Calculated properties

With TPSS, we obtain for LiYO₂ (space group P4/nmm, no. 129) a me* of 0.55 m₀. With r²SCAN, we obtain for MnZnS₂ (space group P3m1, no. 156) ((101̄1)-layered antiferromagnetic order) a volumetric mass density of 3.728 g cm⁻³ and an average nearest-neighbour interatomic distance of 2.348 angstrom. With HSE, we obtain for MgNb₃Ir₂NiIn₂ (space group Amm2, no. 38) an average volume per atom of 16.5 Å³ per atom. With r²SCAN, we obtain for GeSi₆C (space group Amm2, no. 38) (+1.5% strain applied along the [001] axis) an electronic DOS in a window of about ±0.2 eV centered on the Fermi energy of 0.059 states/eV per atom, a strain energy Es of 1.811 meV per atom and an axial stress under uniaxial loading (tensile positive) of 2.222 GPa. With TPSS, we obtain for SrCd₂As₂ (space group P3̄m1, no. 164) (+1.6% strain applied along the [0001] axis) a strain energy Es of 1.349 meV per atom and an axial stress under uniaxial loading (tensile positive) of 1.060 GPa. Calculations on LaLuAl₂O₆ (space group P4/mmm, no. 123) (at p = 6 GPa) with vdW-DF2 yield an average volume per atom of 10.7 Å³ per atom. Calculations on ordered Al₀.₅Ga₀.₅ (space group R3̄m, no. 166) with GW (G0W0@PBE) yield a calculated band-gap energy of 0.00 eV. With GGA-PBEsol, we obtain for MnCo₄Ge₆ (space group I4̄2m, no. 121) an average volume per atom of 14.2 Å³ per atom. Calculations on PbSnS₂ (space group P1̄, no. 2) with r2SCAN+rVV10 yield a me* of 0.23 m₀. With HSE12, we obtain for PuGe (space group Pnma, no. 62) (+1.5% equibiaxial strain in (100)) an electronic DOS in a window of about ±0.2 eV centered on the Fermi energy of 0.282 states/eV per atom, a spin polarisation near the Fermi level of 6.39 % and a maximum atom-resolved spin moment of 5.018 μ_B. With MACE-MPA-0 (machine-learned potential), we obtain for TlSb2 (space group P6/mmm) a formation enthalpy of 0.06 eV per atom. With r²SCAN, we obtain for W4Mo3 (space group R-3m) (-1.2% biaxial strain in the (0001) plane) a strain perpendicular to the (0001) plane of 1.119 %.